DFT results

r²SCAN+rVV10 with HSE06 band edges run on P4mm BaTiO3(100) on R-3m NaTmS2(10-14) (remark: 4f levels left out) finished: VBM of BaTiO3 relative to NaTmS2 = -1.80 eV, CBM of BaTiO3 relative to NaTmS2 = -1.68 eV
r²SCAN+rVV10 with HSE06 band edges run on bilayer with GeI2 on top of PtSe2 finished: CBM of GeI2 relative to PtSe2 = 0.484 eV
r²SCAN+rVV10 run on ZnSe (110)/CaIn2P2 (10-10) interface finished: work of interfacial separation = 0.62 J m-2, minimum distance across the interface d_min = 2.32 Å, dipole-induced potential shift at the interface = 0.96 eV
r²SCAN+rVV10 with HSE06 band edges run on single-layer α-In2Se3 (tetrahedral In down) supported on Pb (111) (remark: this method failed a lab check: a barrier's change between two contacts, against spectra) finished: Φ_Bn = 0.091 eV, Φ_Bp = 1.446 eV
r²SCAN run on Ni3Sn gate on Al2O3 (remark: a learned potential made the glass; this method failed a lab check: effective work function on HfO₂) finished: effective work function of the metal on the dielectric = 4.361 eV
r²SCAN+rVV10 run on P-3m1 Sb2Te(0001) on P-1 CaGe2O5(10-1) finished: minimum distance across the interface d_min = 2.35 Å, dipole-induced potential shift at the interface = 1.50 eV
r²SCAN+rVV10 run on bilayer with phosphorene on top of MoSeS finished: binding energy between the layers = 18.79 meV Å⁻², interlayer separation = 3.387 Å, interface dipole (ID) = -0.034 eV
r²SCAN+rVV10 run on monolayer InSe on Au(111) finished: work of adhesion W_adh for rigid separation = 0.536 J m-2, interface distance d = 2.803 Å, contact work function = 5.199 eV, change in E_vac after adding the 2D layer = -0.658 eV
r²SCAN with HSE06 band edges run on Zr2Ag–diamond (111) interface (remark: this method failed its lab check) finished: Φ_Bn = 3.78 eV, Φ_Bp = 1.52 eV
r²SCAN+rVV10 with HSE06 band edges run on Zr2InN (0001) deposited on LaYO3 (100) (remark: this method failed a lab check: a barrier's change between two metals on one substrate) finished: Φ_Bn = 1.73 eV, Φ_Bp = 4.62 eV
r²SCAN+rVV10 run on TmMg (110)/GaSb (110) interface finished: minimum distance across the interface d_min = 2.74 Å, dipole-induced potential shift at the interface = -0.47 eV
r²SCAN+rVV10 run on TlErS2 (0001)/Ba2PCl (0001) interface finished: work of interfacial separation = 0.17 J m-2, minimum distance across the interface d_min = 3.19 Å, dipole-induced potential shift at the interface = -0.18 eV
r²SCAN with HSE06 band edges run on Re3Pb on amorphous HfO2 (remark: a learned potential made the glass; doubtful) finished: Φ_Bp = 3.392 eV
r²SCAN+rVV10 run on Os (0001) in contact with LaScO3 (010) finished: interface spacing = 2.11 Å
r²SCAN+rVV10 run on TiN (100)/ZrSe3 (001) interface (remark: this method failed a lab check: work of separation) finished: work of interfacial separation = 1.00 J m-2
r²SCAN with HSE06 band edges run on AuGa2–InGaAs2 (001) interface (remark: this method failed a lab check: a barrier's change between two contacts on one III–V crystal; this method failed a lab check: a barrier's change between two nitrides or other such compounds on Si or Ge) finished: Φ_Bn = 0.10 eV, Φ_Bp = 0.42 eV
r²SCAN with hybrid band edges run on amorphous Ta0.7Si0.3O2.35 on 4H-SiC (remark: a learned potential made the glass; this method failed a lab check: barrier for electrons) finished: electron injection barrier = 0.565 eV
r²SCAN+rVV10 run on WSe2 (2L) finished: normal stiffness = 70.7 GPa/nm, interlayer shear force constant per unit area = 24.4 GPa/nm, van der Waals gap (nucleus to nucleus) = 3.256 Å
r²SCAN+rVV10 run on C2/m TaSb2(001) on F-43m ZnSe(100) (remark: this method failed a lab check: work of separation) finished: work of interfacial separation = 1.22 J m-2
r²SCAN run on Al3Pt gate on Al2O3 (remark: a learned potential made the glass; this method failed a lab check: effective work function on HfO₂) finished: effective work function of the metal on the dielectric = 3.683 eV
r²SCAN+rVV10 with HSE06 band edges run on YN (100)/AgAlTe2 (110) finished: VBM of YN relative to AgAlTe2 = -0.33 eV, CBM of YN relative to AgAlTe2 = -1.23 eV
r²SCAN with hybrid band edges run on amorphous Y0.9Si0.1O1.55 on GaSb (remark: a learned potential made the glass; this method failed its lab check) finished: electron injection barrier = 2.394 eV, hole injection barrier = 3.114 eV
r²SCAN+rVV10 run on Rh2P (111)/Ga7Te10 (01-12) interface (remark: this method failed a lab check: work of separation) finished: work of interfacial separation = 1.46 J m-2
r²SCAN+rVV10 with HSE06 band edges run on Ni (111) in contact with Li2O (110) finished: Φ_Bn = 3.61 eV